With r2SCAN, we obtain for S on C's site next to interstitial N in 4H-SiC [P63mc] (4H polytype, charge -1, on the C site with 4 Si at 1.88 to 1.90 Å) (remark: such values missed their lab check) a carbon 1s initial-state chemical shift in binding energy, referenced to the perfect lattice and averaged over the 2 atoms in the lower-valued of 2 distinct sets lying 2.7 Å from the centre of the defect of -1.11 eV, an initial-state ΔE_B(C 1s) w.r.t. perfect crystal (avg. of 2 atoms at r = 2.7 Å from defect center, higher-valued of 2 site types at this r) of -1.04 eV, a C 1s binding energy shift relative to defect-free bulk in the initial-state approximation (single atom 3.6 Å from the defect centre) of -1.18 eV, an initial-state C 1s BE shift vs. the perfect crystal (avg. of 2 atoms, 3.8 Å from defect center) of -0.06 eV, a C 1s binding energy shift relative to defect-free bulk in the initial-state approximation (single atom 4.1 Å from the defect centre) of -0.13 eV and an initial-state C 1s BE shift vs. the perfect crystal (avg. of 2 atoms, 4.6 Å from defect center) of -0.69 eV.